{"compound": "adsorbate-free β-Si3N4(10-10)", "system": "etch step CHF3(g) → CHF2 (on 1 N) + F (on 1 Si), with the surface's N-Si parted (CHF3 breaking its C-F bond), supercell cross-section 1.32 nm²", "method": "r2SCAN+rVV10", "ZPE correction to the reactant adsorption energy [eV]": 0.02, "zero-point energy difference, product minus isolated reactants [eV]": 0.06}
{"compound": "a-SiO2 with 4.1 F/nm²", "system": "etch step (*O)2SiF2 + F(g) → (*O)SiF3 + *O• (F• breaking the Si-O back bond, from the Si side), reactant-state bonds at one Si centre: r(Si–F) = 1.56/1.58 Å, r(Si–O) = 1.60/1.61 Å, cell area = 1.45 nm²", "method": "r2SCAN+rVV10", "remark": "one patch of a glass that a learned potential made; one site of one small amorphous model; the surface is metastable, as it has a lower form", "zero-point correction to the adsorption energy before reaction [eV]": 0.01, "difference in zero-point vibrational energy between the product and the separated reactants [eV]": 0.02}
{"compound": "otherwise H-covered 4H-SiC(000-1)", "system": "reaction BH3(g) → BH2* + H* (dissociative adsorption) at two neighbouring top atoms (bare C and bare C), 0.98 nm² cell", "method": "r2SCAN+rVV10", "zero-point energy correction to the adsorption energy before reaction [eV]": 0.07, "zero-point vibrational contribution to the energy of reaction, with the separated reactants as the zero of energy and the product as the final state [eV]": 0.18}
{"compound": "aminated monoclinic HfO2(001), with 3.8 bridging NH2 and 3.8 bridging OH per nm²", "system": "etch step *Hf + *NH2 + HCl(g) → *Hf-Cl + NH3(g) (HCl turning NH2 into NH3), 1.06 nm² cell", "method": "r2SCAN+rVV10", "remark": "the surface is metastable, as it has a lower form", "zero-point correction to the adsorption energy before reaction [eV]": 0.06, "ΔZPE of reaction (separated reactants → separated products) [eV]": 0.04}
{"compound": "uncovered monoclinic ZrO2 (-111)", "system": "ligand transfer O* + Hacac → O-H* + acac*, which hands acac to a top Zr atom (originally bonded to 6 O), 1.33 nm^2 surface supercell", "method": "r2SCAN+rVV10", "zero-point correction to the adsorption energy before reaction [eV]": 0.01, "difference in zero-point vibrational energy between the product and the separated reactants [eV]": 0.00}
{"compound": "H-covered Si0.75Ge0.25(001) 2×1 surface, epitaxially strained by −1.0% to match Si", "system": "reaction GeH4(g) + H* → GeH3* + H2(g) (exchange with a surface group; the molecule's Ge atom gives one of its own H atoms to the leaving group, and takes the surface's) at a surface Si atom, periodic surface cell, 2.36 nm²", "method": "r2SCAN+rVV10", "remark": "one random arrangement of the alloy", "zero-point energy correction to the adsorption energy before reaction [eV]": 0.03}
{"compound": "clean Si(001)-(2×1)", "system": "reaction Ga(CH3)3(g) → Ga(CH3)2* + CH3* (dissociative adsorption; the two halves go to the two atoms of one dimer) at whichever two nearby dimer atoms give the lowest path (bare Si and bare Si), periodic surface cell, 2.36 nm²", "method": "r2SCAN+rVV10", "zero-point energy correction to the adsorption energy before reaction [eV]": 0.02, "zero-point vibrational contribution to the energy of reaction, with the separated reactants as the zero of energy and the product as the final state [eV]": 0.07}
{"compound": "a-Al2O3 surface, no adsorbates", "system": "ligand transfer O* + BF3 → O-BF2* + F*, which hands F to a top Al atom (originally bonded to 3 O), 1.11 nm^2 surface supercell", "method": "r2SCAN+rVV10", "remark": "one patch of a glass that a learned potential made", "zero-point correction to the adsorption energy before reaction [eV]": 0.04, "difference in zero-point vibrational energy between the product and the separated reactants [eV]": 0.04}
{"compound": "GaN(11-20) surface without adsorbates", "system": "reaction Mg(C5H5)2(g) → MgC5H5* + C5H5* (dissociative adsorption; MgC5H5 goes to the Ga atom and C5H5 to the N atom) at two top atoms that surface each other across a trough (bare Ga and bare N), periodic surface cell, 1.14 nm²", "method": "r2SCAN+rVV10", "zero-point energy correction to the adsorption energy before reaction [eV]": -0.01}
{"compound": "Ru(0001), with a quarter layer of O in hcp hollows (2×2)", "system": "etch step *Ru + *OH + HF(g) → *Ru-F + H2O(g) (HF turning OH into H2O; once the site has reacted with 1 HF), 1.01 nm^2 surface supercell", "method": "r2SCAN+rVV10", "zero-point correction to the adsorption energy before reaction [eV]": 0.05, "ΔZPE of reaction (separated reactants → separated products) [eV]": 0.00}
{"compound": "pristine bixbyite In2O3(111) surface", "system": "ligand transfer O* + Hhfac → O-H* + hfac*, which hands hfac to a top In atom (originally bonded to 5 O), 1.78 nm^2 surface supercell", "method": "r2SCAN+rVV10", "zero-point correction to the adsorption energy before reaction [eV]": 0, "difference in zero-point vibrational energy between the product and the separated reactants [eV]": 0.00}
{"compound": "IrO2(110) at zero adsorbate coverage", "system": "etch step CHF3(g) → CHF (on 1 O) + 2 F (each on 1 Ir) (CHF3 breaking its C-F bond), 1.20 nm^2 surface supercell", "method": "r2SCAN+rVV10", "zero-point correction to the adsorption energy before reaction [eV]": 0.04, "difference in zero-point vibrational energy between the product and the separated reactants [eV]": 0.02}
{"compound": "otherwise H-covered Si(110)", "system": "reaction B2H6(g) → BH3* + BH3(g) (dissociative adsorption) at two bonded surface atoms (bare Ge and bare Ge), 1.25 nm² cell", "method": "r2SCAN+rVV10", "zero-point energy correction to the adsorption energy before reaction [eV]": 0.03, "ΔZPE of reaction (separated reactants → separated products) [eV]": -0.20}
{"compound": "fluorinated wz-ZnO(10-10), 11.9 F nm⁻²", "system": "ligand transfer F* + Hhfac → hfac* + HF, which hands hfac to a top Zn atom (originally bonded to 4 F and 1 O), 1.34 nm^2 surface supercell", "method": "r2SCAN+rVV10", "remark": "the surface is metastable, as it has a lower form", "zero-point correction to the adsorption energy before reaction [eV]": 0.01, "ΔZPE of reaction (separated reactants → separated products) [eV]": -0.11}
{"compound": "bare InP(110)", "system": "reaction Hf(NMe2)4 → Hf(NMe2)3* + NMe2* (dissociative adsorption), 1.47 nm² cell", "method": "r2SCAN+rVV10", "zero-point energy correction to the adsorption energy before reaction [eV]": 0.04, "zero-point vibrational contribution to the energy of reaction, with the separated reactants as the zero of energy and the product as the final state [eV]": 0.01}
{"compound": "clean W(110)", "system": "reaction ZnEt2 → ZnEt* + Et* (dissociative adsorption), periodic surface cell, 1.13 nm²", "method": "r2SCAN+rVV10", "zero-point energy correction to the adsorption energy before reaction [eV]": -0.02, "zero-point vibrational contribution to the energy of reaction, with the separated reactants as the zero of energy and the product as the final state [eV]": -0.06}
{"compound": "bromine-passivated germanium (001) surface with 2×1 periodicity", "system": "reaction H(g) + Br* → HBr(g) (abstraction by a radical) at a surface Ge atom, periodic surface cell, 2.56 nm²", "method": "r2SCAN+rVV10", "zero-point energy correction to the adsorption energy before reaction [eV]": 0.03, "ΔZPE of reaction (separated reactants → separated products) [eV]": 0.14}
{"compound": "amorphous InGaZnO4 with 6.9 OH per nm²", "system": "reaction O-BCl2* + H2O → O-BCl(OH)* + HCl (co-reactant's ligand exchange; following O-H* + BCl3 → O-BCl2* + HCl; the grafted B is bonded to one O and one OH of the surface), 1.16 nm² cell", "method": "r2SCAN+rVV10", "remark": "one patch of a glass that a learned potential made", "zero-point energy correction to the adsorption energy before reaction [eV]": 0.12, "ΔZPE of reaction (separated reactants → separated products) [eV]": -0.02}
{"compound": "InN(10-10) surface without adsorbates", "system": "reaction Al(CH3)3(g) → Al(CH3)2* + CH3* (dissociative adsorption; Al(CH3)2 goes to the N atom and CH3 to the In atom) at two bonded surface atoms (bare In and bare N), periodic surface cell, 1.61 nm²", "method": "r2SCAN+rVV10", "zero-point energy correction to the adsorption energy before reaction [eV]": 0.03, "zero-point vibrational contribution to the energy of reaction, with the separated reactants as the zero of energy and the product as the final state [eV]": 0.06}
{"compound": "AlN(10-10), with one OH on each top Al and one H on each top N", "system": "reaction O-H* + Hf(NMe2)4 → O-Hf(NMe2)3* + HNMe2 (first ligand exchange), 0.93 nm² cell", "method": "r2SCAN+rVV10", "zero-point energy correction to the adsorption energy before reaction [eV]": 0.01, "ΔZPE of reaction (separated reactants → separated products) [eV]": 0.03}
{"compound": "α-AlF3(01-12) with a single AlF3 ad-unit", "system": "ligand transfer F* + Hacac → acac* + HF, which hands acac to the added Al atom (originally bonded to 5 F), 1.92 nm^2 surface supercell", "method": "r2SCAN+rVV10", "zero-point correction to the adsorption energy before reaction [eV]": 0.03, "ΔZPE of reaction (separated reactants → separated products) [eV]": -0.11}